Computed values

According to LAK on r2SCAN geometries, Nb-substituted ZnO (P63mc, Zn-site dopant fraction 1.39%, dopant density 5.9×10²⁰ cm⁻³) (supercell with periodic neutral dopants, lattice constants from r2SCAN for the undoped host, m site, no spin-orbit) (remark: not checked against measurements; another form is close in energy, and other methods may prefer it) has an average energy of the lowest majority-spin Nb d-like level in the conduction band referenced to the VBM of 1.81 eV, a bottom of the lowest Nb d level in the majority-spin channel of the conduction band, relative to the valence band maximum of 1.80 eV, an upper band edge of the lowest majority-channel Nb d state in the conduction band relative to the VBM of 1.81 eV, a fractional occupation of the lowest-energy majority-spin Nb d level in the CB of 100 % and a Nb site-projected fraction of the lowest majority-channel Nb d-like CB state of 75 %.